First-principles data

Compound & Symmetry & Case & Functional & Remark & Result \\
\hline
S diffusion along the (11-21)[1-100] symmetric tilt grain boundary in hcp Ru & - & - & GGA-PBEsol & the same calculation in r2SCAN missed its lab check & relative energy of substitutional S, referenced to the most stable S state there 0.00 eV; energy of the S_Ru–v_Ru pair above the most favourable S configuration there 1.48 eV; ΔE of the S interstitial or interstitialcy vs. the most stable S configuration there 2.31 eV \\
SiO$_2$/Si(111) stack (structure 2) & - & Si atom (bonded to 3 Si at 2.37 to 2.38 Å; 0.0 Å from the defect's centre; 1.2 Å into the Si from the interface) at a Si dangling bond (backed by three Si, a centre of the Pb family) (charge -1; 1.2 Å into the Si from the interface) in a stack & r2SCAN ΔSCF on HSE06 geometries & atoms' shifts narrowly missed their lab check; one small model of the interface; the frozen core made Si's shifts 12% too large in test molecules & silicon 2p core-electron binding energy relative to its average inside the Si with the defect absent -1.38 eV \\
a-In-Zn-O (cation ratio In:Zn = 1:3) & - & O atom (neighbours Zn at 1.99 Å (which has 4 O), Zn at 2.00 Å (4 O), Zn at 2.06 Å (4 O), In at 2.20 Å (4 O); 2.74 Å from the defect) at an O vacancy (charge +2; the missing O was bonded to 1 In and 3 Zn; nearest metals Zn at 2.3 Å, Zn at 2.3 Å, Zn at 2.5 Å, In at 2.5 Å and Zn at 3.1 Å) & r2SCAN with a full core hole & such values missed their lab check; a learned potential made the glass; includes a lasting rearrangement of the glass & O K-edge absorption onset shift relative to the same atom without the defect -0.30 eV; E$_{centroid}$(with defect) − E$_{centroid}$(without defect) for the same atom's O K-edge absorption 0.08 eV \\
monoclinic HfO2 & P21/c & Ba on Hf's site next to Ta on Hf's site, charge -2, spin 1/2, about C1 symmetry, nucleus: O with 1 Hf at 1.99 Å, 1 Ta at 1.99 Å and 1 Ba at 2.55 Å, 1.99 Å from the atom with the most spin & PBEsol on HSE06 geometries & - & isotropic ¹⁷O hyperfine constant A$_{iso}$ 5.42 MHz; ¹⁷O dipolar hyperfine coupling T (A∥ = a$_{iso}$ + 2T) -2.96 MHz; ¹⁷O C$_Q$ -1.82 MHz; net unpaired spin inside the atomic Voronoi polyhedron 0.040 electrons \\
4H-SiC & P63mc & B on C's site next to interstitial F, 4H polytype, charge +4, Cs symmetry & PBEsol at r2SCAN's lattice & - & average B–C bond length (3 bonds of the defect B, 96-site supercell, single k-point) 1.748 Å; length of the shortest F–Si bond at the defect center in a supercell of 96 lattice sites with single-k-point sampling 1.749 Å \\
α-SiO$_2$ (cristobalite) (101) functionalized with 4.9 NH$_2$ groups per nm² & - & etch step (*O)3Si(NH2) + HCl(g) → (*O)2SiCl(NH2) + *OH (HCl breaking the Si-O back bond), 1.63 nm² surface cell & RPBE//r2SCAN+rVV10 & r2SCAN+rVV10 missed its lab check on barriers; a higher saddle may lie on the way; a proton is already shared or passed in the adsorbed state; the surface is metastable, as it has a lower form & forward barrier from the adsorbed state 1.92 eV \\
zinc-blende ZnS & F-43m & Sn on Zn's site next to a vacancy of Zn, in the lowest form on its migration path & HSE06 & a rival form or path lies close; not checked against measurements & algebraically smallest eigenvalue of P$_{ij}$, the elastic dipole tensor, in the 0 charge state (positive if the crystal expands) 1.7 eV; middle principal value of the elastic dipole tensor P$_{ij}$ at q = 0 (positive = expands the crystal) 1.7 eV; maximum eigenvalue of the elastic dipole tensor P$_{ij}$ for q = 0 (positive = expansive) 2.0 eV \\
the reaction Ni(tmeda)Cl* + Al(CH3)2Cl2* → Ni(tmeda)(CH3)Cl* + Al(CH3)Cl2* on Al-terminated NiAl(100) & - & tmeda: tetramethylethylenediamine & harmonic transition-state theory on optB88-vdW//rev-vdW-DF2 & the same calculation in rev-vdW-DF2 missed its lab check on barriers; a bond is so stretched that an adsorbate may be little more than its pieces & 300 °C reverse rate constant per site at unit coverages, log10(k/s⁻¹) -1.1 \\
MoSe$_2$ (2H polytype, P63/mmc) containing 6.7×10²⁰ Si atoms per cm³ on 2.08% of its Se lattice sites & - & layered crystal in bulk form, neutral dopant superlattice, r2SCAN+rVV10 cell parameters of the undoped host, SOC excluded & LAK on r2SCAN+rVV10 geometries & not checked against measurements & calculated in-gap impurity band centroid above the valence band edge 0.80 eV; calculated lower edge of the impurity band (IB) in the bandgap relative to E$_V$ 0.74 eV; calculated maximum energy of the in-gap impurity band (IB), referenced to E$_v$ 0.92 eV; fractional occupancy f of the in-gap impurity band 0.0 %; Si contribution to the impurity band in the band gap 22 %; proportion of the impurity-induced gap states on the silicon atom's nearest neighbours 26 % \\
bare wz-ZnO(10$\bar{1}$0) slab & - & etch step (*F)(*O)3ZnF → the surface without it + ZnF2(g) (ZnF2 leaving; once the site has reacted with 2 HF), 1.34 nm² surface cell & RPBE//r2SCAN+rVV10 & not checked against measurements; a higher saddle may lie on the way; it's only for a move to another site; the saddle may be that of another motion & activation energy 2.11 eV; reverse barrier from the adsorbed products 0.82 eV; ΔE$_{overall}$ (maximum of later-state minus earlier-state energy, incl. desorption) 2.11 eV \\
Cu2O & Pn-3m & Na on Cu's site next to Zn on Cu's site, in its lowest form at each charge & HSE06 & the supercell may bias an open shell's anisotropy; it may have changed its form; not checked against measurements & change in defect formation energy at -1.5% volumetric strain under hydrostatic deformation, charge state 0 84 meV \\
amorphous multicomponent oxide with In, Ga and Zn cations in a mole ratio of 3:1:1 & - & O atom (neighbours Ga at 1.85 Å (which has 4 O), In at 2.07 Å (6 O), In at 2.14 Å (6 O)), defect-free, melt-quenched sample 5, broadened by 1 eV, energy scale aligned to the experimental peak of ZnO & LAK with a full core hole on r2SCAN geometries & not checked against measurements; a learned potential made the glass & absolute height of the 1st of 2 peaks in the oxygen K-edge absorption spectrum 1.37 Mb; O K-edge absorption cross section at the 2nd of 2 peaks 0.80 Mb \\
aluminium antimonide & No. 216 & PKA on the Sb sublattice, struck atom bonded to 4 Al, 14.3 eV transferred, single event, 144 atoms per cell, 0 K, initial momentum along [1 0.08 0.09], 55° off the direction to a bonded atom, Al lying 4.9 Å downrange at a lateral offset of 1.6 Å & r2SCAN molecular dynamics & - & number of Al lattice sites left unoccupied 0.00; number of Sb lattice sites left unoccupied 1; number of displaced atoms remaining (interstitial, off-site or antisite) 3; like-atom replacement count 0.00; distance between the initial and final positions of the primary knock-on atom (PKA) 5.1 Å \\
amorphous multicomponent oxide with In, Ga and Zn cations in a mole ratio of 1:4:1 & - & Ga atom (bonded to 4 O; 3.16 Å from the defect) at an O vacancy (charge +2; the missing O was bonded to 1 In, 1 Ga and 1 Zn; nearest metals Zn at 2.2 Å, In at 2.4 Å, Ga at 2.7 Å, Ga at 3.2 Å and Ga at 3.8 Å) & LAK on r2SCAN geometries & such values missed their lab check; a learned potential made the glass & nuclear quadrupole coupling constant C_Q of ⁷¹Ga 16.1 MHz \\
atomic Ru adsorbed on Ru/Si-terminated CsCl-type RuSi(110) precovered with 4.1 F per nm² & - & surface cell area 0.97 nm² & RPBE//rev-vdW-DF2 & the same calculation in rev-vdW-DF2 missed its lab check on clean surfaces; the surface itself rearranges & formation energy relative to Ru(s) 1.52 eV; change in E$_{ads}$ with respect to the pristine surface (positive = less strongly bound) -0.11 eV \\
the reaction CH4* → CH3* + H* on Si-terminated tetragonal WSi2(112) precovered with 4.8 CH3 per nm² & - & 1.24 nm² cell & optB88-vdW//rev-vdW-DF2 & not checked against measurements & reaction energy for separately adsorbed reactants and products 0.66 eV \\
Mo(110), with half a layer of O in threefold hollows (2×1) & - & surface Mo atom (bonded to O and 10 Mo, and to 2 C of the adsorbate; 1.0 Å below the adsorbate-free surface's top heavy atom) beside intact adsorbed tricarbonyl(1,3-cyclohexadiene)ruthenium, coverage 0.89 per nm² & r2SCAN+rVV10 & a bond of the surface opens & d(Mo–O) 2.11 Å; minimum bond distance r$_{min}$(Mo–Mo) 2.60 Å; length of the longest molybdenum–molybdenum bond 3.30 Å; shortest Mo–C_ads bond distance 2.18 Å; Mo-C bond length to adsorbate (max) 2.46 Å \\
amorphous SiO$_2$/monolayer MoS$_2$ stack & - & added F atom (bonded to 2 Mo at 2.12 to 2.13 Å with an angle of 95°; 1.8 Å into the monolayer MoS2 from the interface) at an S vacancy with added 2 F (charge -1; spin moment 1 μB; 0.7 Å into the monolayer MoS2 from the interface) in a stack & HSE06 on HSE06+D3(BJ) geometries & one small model of the interface; includes a wider rearrangement of the stack; atoms move off their sites & IAO-derived net atomic charge q(F) in the ground state -0.51 e \\
gas-phase formation of RhHF$_5$ and SiF(CH$_3$)$_3$ from RhF$_6$ and SiH(CH$_3$)$_3$ via ligand exchange & - & - & ωB97X-D3(BJ) & - & new Si–F bond length in the second product 1.62 Å; Mayer's bond order for the new silicon-fluorine bond in the second-listed product 1.07; Hirshfeld (stockholder) charge on the second product's Si atom 0.45 e \\
vanadium(III) nitride & No. 187 & Zn diffusing by the vacancy mechanism, V-site substitutional–vacancy pair, vacancy also on the V site & optB86b-vdW on r2SCAN geometries & the same calculation in r2SCAN missed its lab check; a structure wasn't relaxed in its final electronic state & E$_a$ for diffusion at constant c$_v$ 2.15 eV \\
single Co atom adsorbed on Ir(111) at a biaxial strain of −3% & - & - & r2SCAN+rVV10 & - & nearest-neighbor Ir distance at the lowest-energy site 2.46 Å; perpendicular height over the clean surface's highest atom, in the most favorable site 1.95 Å; Bader charge in the ground-state adsorption site 0.50 e; adatom spin moment magnitude (Hirshfeld) at the preferred adsorption site 2.18 μB; energy cost of moving from the fcc to the hcp hollow 0.002 eV \\
AlH$_2$(CH$_3$)* → AlH(CH$_3$)* + H* step on a θ-CuAl$_2$(101) slab with mixed Al/Cu termination & - & - & r2SCAN+rVV10//rev-vdW-DF2 & the same calculation in rev-vdW-DF2 missed its lab check & activation barrier relative to the adsorbed reactant 0.12 eV; energy of the activated complex relative to the reactant in the gas phase -1.72 eV \\
the gas-phase silylation Sb(N(CH3)2)3 + SiH4 → Sb(N(CH3)2)2(SiH3) + HN(CH3)2 & - & - & ωB97X-D3(BJ) & - & Δ$_r$S(298 K, 1 bar) 44.2 J/(mol K); ZPE contribution to the enthalpy of reaction 10.6 kJ mol⁻¹ \\
amorphous multicomponent oxide with In, Ga and Zn cations in a mole ratio of 2:1:1 & - & Zn atom (bonded to 6 O; 3.93 Å from the defect) at an O vacancy holding one H (charge -1; as H on metal; the missing O was bonded to 3 In and 1 Zn; nearest metals In at 1.8 Å, In at 2.1 Å, Zn at 2.2 Å, In at 2.3 Å and Ga at 3.2 Å) & r²SCAN & such values missed their lab check; a learned potential made the glass; it may ionize in a larger cell; metals trap two of the electrons, and in HSE06 such forms are almost never as stable as charge +1; the sign means little, as η is near 1 & electric quadrupole interaction constant C_Q(⁶⁷Zn) -13.1 MHz; quadrupolar asymmetry parameter η$_Q$ 0.93 \\